crystal	space group	case	method	remark	result
gas-phase dissociation 1-C6H12 → CH3CH2CHCH2CHCH2 + H	-	parent molecule: 1-hexene	ωB97M-V//ωB97X-D3(BJ)	not checked against measurements	D_0 4.20 eV
amorphous Al2O3 with 7.2 OH per 100 Å² of surface	-	reaction [C5H7O2]* + Mo(cht)(CO)3 → [C5H7O2]Mo(cht)(CO)2* + CO (Mo(cht)(CO)3 = tricarbonyl(cycloheptatriene)molybdenum) at a full inhibitor layer of acetylacetone (enol) (bound by Hacac + OH* → C5H7O2* + H2O; 3.6 per nm²), supercell area of 1.11 nm²	HSE06-D3(BJ)//r2SCAN+rVV10	not checked against measurements; an unconfirmed saddle; one patch of a glass that a learned potential made; the slab has a lower form	ETS − E(separated reactants) 1.04 eV; reaction barrier from the adsorbed state 1.76 eV
bare (110) face of NiAl	-	surface Al atom (bonded to 6 Ni and 4 Al, and to O of the adsorbate; 0.1 Å above the adsorbate-free surface's top heavy atom) beside intact adsorbed H2O, surface coverage 1.08 nm⁻²	r2SCAN ΔSCF on r2SCAN+rVV10 geometries	its lab check passed, but had no case like this; its calibration, in a metal, may not carry over	Al 2p3/2 XPS peak position on a Fermi-referenced binding-energy scale calibrated with one measured line 72.86 eV
amorphous Ga-Zn oxide (Ga:Zn = 1:5)	-	O atom (bonded to 4 Zn; 3.08 Å from the defect) at an O vacancy holding one H (charge +1; as H on metal; the missing O was bonded to 4 Zn; nearest metals Zn at 1.7 Å, Zn at 2.1 Å, Zn at 2.8 Å, Zn at 3.2 Å and Zn at 3.6 Å)	HSE06 on r2SCAN geometries	such values missed their lab check; a learned potential made the glass; includes a lasting rearrangement of the glass	NQCC C_Q for ¹⁷O -1.54 MHz
aqueous conversion of [TeO2(OH)4]²⁻ (octahedral, singlet) to [TeO4]²⁻ (tetrahedral, singlet)	-	balanced with H2O(l)	ωB97M-V/SMD//B3LYP-D4 with no outer waters	not checked against measurements	standard ΔG at 25 °C -10.7 kJ mol⁻¹
adsorbed SiBr2N(CH3)2 on the silicon-terminated (210) surface of HfSi (indexed with b < c < a)	-	-	r2SCAN+rVV10//rev-vdW-DF2	the same calculation in rev-vdW-DF2 missed its lab check; a bond is so stretched that an adsorbate may be little more than its pieces; some starts fell apart, so it may be short-lived	E_form relative to CH4, NH3, SiH4, HBr and H2 gases -1.72 eV
dried amorphous SiO2, with strained, exposed Si and 1.4 free OH per nm²	-	reaction [C6H6N]* + Ru(tmm)(CO)3 → [C6H6N]Ru(tmm)(CO)2* + CO (Ru(tmm)(CO)3 = tricarbonyl(trimethylenemethane)ruthenium) at a full inhibitor layer of aniline (bound by aniline → C6H6N* + H*; 1.4 per nm²), less one molecule per cell,, 1.45 nm² cell	r2SCAN+rVV10	not checked against measurements; one patch of a glass that a learned potential made; the slab has a lower form	reaction energy before product desorption, relative to the separated reactants 1.26 eV
near-surface C diffusion into the Al-terminated RuAl(100) slab	-	1.4 C nm⁻², initial state: lowest-energy site ≤ 2.15 Å deep, final state: lowest-energy site 2.15–4.3 Å deep	rev-vdW-DF2	not checked against measurements	Ea (overall, without ZPE) 1.46 eV; zero-point vibrational energy (ZPVE) correction to the barrier height -0.03 eV; ν0(300 °C) 9.4e+12 s⁻¹
zinc-blende Ge0.5Si0.5	#216	Fe substituting for Ge, ordered cell, defect charge -1, 1 unpaired spin	DFT (PBEsol)	rough, as its electronic state depends on the k-points	dNN(Fe–Si) 2.21 Å; Fe–Si stretching force constant for the nearest Si atom 10.0 eV/Å²; d(Fe–Si) for the 2nd–4th nearest Si atoms 2.22 Å; Fe–Si stretching force constant for the 2nd to 4th nearest Si atoms 8.8 eV/Å²
Mo3Al	#223	randomly distributed substitutional Al on Mo sites, 8% of Mo sites, equivalent to 6.2 per 100 total lattice sites, no thermal vibrations, isotropic average	LDA + Kubo-Greenwood on PBEsol geometries	not checked against measurements	electrical resistivity in the T → 0 limit 128 μΩ cm; ρ_res/c (c = defect concentration) 20 μΩ cm per % of sites
CHCHCHCC adsorbed on Al-terminated θ-CuAl2(001)	-	-	optB88-vdW//rev-vdW-DF2	the same calculation in rev-vdW-DF2 missed its lab check	formation energy ΔEf with respect to gaseous CH4 and H2 6.08 eV
hydroxylated monoclinic HfO2(-111), with 2.3 terminal OH and 2.3 bridging OH per nm²	-	C atom (in C5H6HfO; bonded to H, 2 C and Hf; one of 5 alike) of the adsorbed product of the step (O)2Hf(C5H5)(NMe2)* + H2O → (O)2Hf(C5H5)(OH)* + HNMe2 (earlier: HfCp(NMe2)3 binds at O-H and loses NMe2 as HNMe2, then the grafted group loses NMe2 as HNMe2 to another O-H), coverage 0.76 per nm²	HSE06 ΔSCF on r2SCAN+rVV10 geometries	not checked against measurements; the product may have lower forms	C 1s ΔBE relative to C bound to H, 2 C and Hf in gaseous CpHf[N(CH3)2]3 -0.15 eV